DFT results

Crystal & Space group & System & Theory & Remark & Surface energy [J/m2] \\
\hline
TmNb$_{3}$MoS$_{8}$ & Cmcm & (001) facet & DFT-r2SCAN & - & 0.86 \\
Ho$_{3}$Cu$_{3}$AlSi$_{2}$ & Amm2 & (102) facet & DFT-r2SCAN & - & 1.53 \\
ZrN & P6$_{3}$/mmc & (20-21) facet & DFT-r2SCAN & - & 2.17 \\
orthorhombic CuPt$_2$B & Pnma & (301) facet & DFT-r2SCAN & - & 1.59 \\
MgV3O6 & P1 & (-111) surface & r²SCAN+U+rVV10 & may be polar & 1.26 \\
Ta$_{3}$GaGe$_{5}$ & C2 & (13-1) facet & DFT-r2SCAN & - & 1.67 \\
HgZn$_{2}$BeTe$_{4}$ & I-42m & (103) facet & r²SCAN+rVV10 & - & 0.54 \\
SmDyAl$_{2}$O$_{6}$ & Pmn2$_{1}$ & (210) facet & DFT-r2SCAN & - & 1.78 \\
Fe3Al2Si3 & P-4n2 & (112) surface & DFT-r2SCAN & perhaps lowered by a distortion & 1.89 \\
Ba3(BO3)P & P63/mmc & (11-24) surface & DFT-r2SCAN & - & 0.66 \\
TiGe & Pnma & (211) surface & DFT-PBEsol & - & 1.56 \\
Pb$_{3}$Hf$_{5}$Si$_{8}$O$_{32}$ & P-4m2 & (112) facet & r²SCAN+rVV10 & perhaps lowered by a distortion & 2.04 \\
Ba$_{2}$Sr$_{2}$BiNi$_{8}$V$_{7}$O$_{32}$ & P1 & (100) facet & r²SCAN+U & - & 0.84 \\
LaY3N4 & Pmn21 & (001) surface & DFT-r2SCAN & - & 0.86 \\
Y4GaZrS4 & I4/m & (310) surface & DFT-PBEsol & - & 0.75 \\
CaNi9Al10 & P3m1 & (0001) surface, no spin & DFT-r2SCAN & - & 0.96 \\